DFT results

As4 Ba1 Ni2 (Immm)
functional: DFT (r2SCAN)
unscreened free-carrier plasma energy ħω_p: 2.95 eV
minimum unscreened ħω_p over polarizations: 2.38 eV
lowest plasmon energy: 13.29 eV
LSPR quality factor −ε′/ε″ (λ = 633 nm): 0.04
solar absorptivity of the opaque material: 49 %
visible light transmission (VLT) through a 10 nm film: 31 %